Calculated properties

| Compound | System | Functional | Remark | Result |
|---|---|---|---|---|
| deposition of TiSi₂(s) from TiI₄(g) and 6 SiH₂I₂(g), releasing 4 SiI₄(g) and 6 H₂(g) | - | ωB97M-V with measured sublimation enthalpies and rev-vdW-DF2's formation energy of the solid | this method missed its lab check | 298 K reaction enthalpy -1.24 eV |
| diamond cubic elemental silicon | (Au(Si) + B(Si)) complex, charge +1, C3v symmetry, local vibrational mode: the only one, 2-fold degenerate | r²SCAN | - | harmonic vibrational frequency shift on substituting ¹⁰B for the defect's ¹¹B 22.0 1/cm |